First-principles data

At the DFT (r2SCAN) level, Ba2CaWN4 [Pmmn] shows a nearest-neighbour W–N distance of 1.87 Å, a nearest-neighbour Ca–N distance of 2.30 Å and a nearest-neighbour Ba–N distance of 2.68 Å.

According to DFT (r2SCAN), RhPd2Bi [P4/mmm] has a Rh-4d N(EF) per eV per Rh atom of 0.65, a Pd-4d N(EF) per eV per Pd atom of 0.27, a Bi-6s N(EF) per eV per Bi atom of 0.022 and a Bi-6p N(EF) per eV per Bi atom of 0.12.

At the DFT (r2SCAN) level, NiPt4Zn5 [P4/mmm] shows a formation energy per atom of -0.55 eV per atom.

At the DFT (r2SCAN) level, WNi6Ag [P4/mmm] shows a net magnetic moment μ of 0.00 μB/atom.

At the DFT (r2SCAN) level, ScHf2Zr3N6 [C2/m, monoclinic] shows a Sc-3d N(EF) per eV per Sc atom of 0.26, a Hf-5d N(EF) per eV per Hf atom of 0.30, a Zr-4d N(EF) per eV per Zr atom of 0.58 and a N-2p N(EF) per eV per N atom of 0.091.

At the DFT (r2SCAN) level, CaRu4B4 [P42/n] shows an imaginary part of the interband dielectric function at 3 eV of 18 and an imaginary part of the interband dielectric function at 5 eV of 8.6.

According to DFT (r2SCAN), HfNbGe2Sb2 [P4mm] has a volume-normalized absorption cross section of a small nanosphere in water (400–700 nm) of 7.3 μm²/μm³ and a volume-normalized absorption cross section of a small nanosphere in water (700–1350 nm) of 3.9 μm²/μm³.

According to DFT (r2SCAN), Ta2FeAl3 [P63/mmc] has a density of electronic states at εF of 0.36 per eV per atom.

According to DFT (r2SCAN), La4O4S3 [Amm2, orthorhombic] has a stiffness matrix element C11 of 142 GPa, a stiffness matrix element C12 of 51.2 GPa, a stiffness matrix element C13 of 53.0 GPa, a stiffness matrix element C22 of 180 GPa, a stiffness matrix element C23 of 61.1 GPa and a stiffness matrix element C33 of 124 GPa.

According to DFT (r2SCAN), Sc2RhPt9 [P4/mmm, tetragonal] has a calculated band-gap energy of 0.00 eV.

At the r²SCAN+rVV10 level, Ba2LaGaTe5 [P-1, triclinic] shows an average Bader volume per Ba atom of 29.0 Å3, an average Bader volume per La atom of 23.6 Å3, an average Bader volume per Ga atom of 16.9 Å3 and an average Bader volume per Te atom of 46.3 Å3.

At the r²SCAN+rVV10 level, Li6ZnI8 [Fm-3m] shows an average electron effective mass of 0.40 m_0.

At the r²SCAN+rVV10 level, Tl4OIBr [P21/m, monoclinic] shows a thallium 6s occupation number per atom of 1.8, an occupied Tl 6s band center relative to the valence band maximum of -3.69 eV, a thallium 6p occupation number per atom of 0.9, an occupied Tl 6p band center relative to the valence band maximum of -2.50 eV, an oxygen 2p occupation number per atom of 4.9 and an occupied O 2p band center relative to the valence band maximum of -1.76 eV.

According to DFT (r2SCAN), Mg2Pd3Au4 [C2/m, monoclinic] has an average Bader volume per Mg atom of 5.5 Å3, an average Bader volume per Pd atom of 18.3 Å3 and an average Bader volume per Au atom of 20.3 Å3.

According to DFT (r2SCAN), V2Mn3Al [P4/mmm, tetragonal] has a slope of ln(magnetic moment) vs. ln(volume) of 1.25 and a bulk modulus of 83.6 GPa.

At the DFT (r2SCAN) level, Ca2Ag2Al [C2/m, monoclinic] shows a silver 4d occupation number per atom of 9.8, a DOS-weighted average of E − EF over occupied Ag 4d states of -5.24 eV, an aluminum 3p occupation number per atom of 2.9 and a DOS-weighted average of E − EF over occupied Al 3p states of -2.19 eV.

According to r²SCAN+SOC, ilmenite-type NaNbO3 [R-3] has a valence-band spin splitting Δv of 0.00 meV, a valence-band spin-splitting constant of 0.00 eV Å, a SOC-induced conduction-band spin splitting of 0.00 meV and a conduction-band spin-splitting coefficient α of 0.00 eV Å.

At the r²SCAN+rVV10 level, KUTiTe5 [Pmma, orthorhombic] shows a U-6d N(EF) per eV per U atom of 0.10, a U-5f N(EF) per eV per U atom of 0.92, a Ti-3d N(EF) per eV per Ti atom of 0.35, a Te-5s N(EF) per eV per Te atom of 0.008 and a Te-5p N(EF) per eV per Te atom of 0.19.

According to r²SCAN+rVV10, Na2Au2ThTe4 [C2/m, monoclinic] has an absolute value of the nuclear quadrupole coupling constant of thorium of 1025 MHz and a highest ν_NQR(Th) of 283 MHz.

At the DFT (r2SCAN) level, K3ReTeO8 [R3m, rhombohedral] shows an average electron effective mass of 26.00 m_0.

At the r²SCAN+rVV10 level, Sc2SnSe4 [Fd-3m, cubic] shows a V/N of 27.2 Å^3/atom.

At the hybrid DFT (HSE06) level, HfZrO [P21/c, monoclinic] shows a calculated band-gap energy of 0.00 eV.

According to r²SCAN+U shifted to the HSE06 gap, NaCoF4 [P21/c] has a static index of refraction (electronic only) of 1.53, an electronic contribution to the dielectric constant of 2.35, a n(589 nm) of 1.56, a static electronic birefringence of 0.098, a Δn at 589 nm of 0.109 and a νd of 27.

According to DFT (r2SCAN), HfTi2MnCo8 [R3m, rhombohedral] has a plasma frequency of 2.87 eV, a square root of the mean-square Fermi velocity of 2.25 ×10⁵ m/s, a product of electrical resistivity ρ and carrier mean free path λ of 15.4 ×10⁻¹⁶ Ω m², a minimum plasma energy ħω_p of 2.69 eV, a maximum plasma energy ħω_p of 2.95 eV and a ρλ product along the best axis of 14.6 ×10⁻¹⁶ Ω m².